DFT results

We ran GGA-PBEsol on neutral copper on the palladium site (Cu_{Pd}) (site 1 of 7) in BiCuPd₁₄ (#38) (simulation box of 32 atoms) and found that its DOS near E_F (about ±0.4 eV) is 1.280 states/eV per atom.
We ran r²SCAN on an isolated sheet of TlCaTeI (#160) (thickness 1 layer) (remark: doubtful) and found that its EA is 3.45 eV.
When the (110) surface of MoRh3Zn2 (P4/mmm) (8.0 Å film) is calculated with HSE, the theoretical energy band gap is 0.00 eV.
We ran r²SCAN on a neutral magnesium vacancy defect (Vac_{Mg}) in Mg₄As₃ (#220) (56-atom simulation cell, Mg-rich chemical potentials) and found that its defect formation enthalpy ΔH_f is 2.27 eV.
We ran WC on the (100) GaPdMg surface (#107) (t_film = 6.5 Å) (remark: doubtful) and found that its DOS near E_F (about ±0.2 eV) is 0.363 states/eV per atom.
We ran GGA-PBEsol on Mo₁₀W₃TiTa₂ (#47) and found that its volume is 15.6 Å³ per atom.
We ran r²SCAN on CoHf₂Sb (#11) and found that its volume is 19.2 Å³ per atom.
We ran r²SCAN on Sn₂BO₃Cl (#150) and found that its theoretical energy band gap is 3.18 eV.